Simulation summary

[RPBE + Boltzmann transport] Nb [Im-3m] (remark: the phonons aren't converged): phonon contribution to the electrical resistivity at 295 K = 17.6 uOhm cm, phonon contribution to the electrical resistivity at 373 K = 22.6 uOhm cm